First-principles data

Crystal, Symmetry, Case, Method, Remark, Surface energy σ [J/m²]
trigonal NbMoCN, #156, "(11-20) surface plane, film thickness 8.8 Å", r2SCAN, doubtful: it includes the strain energy of another functional's geometry, 2.5
Ni2AsBi, P-6m2, "(11-20) surface, 3.8 Å film", PBE, -, 0.4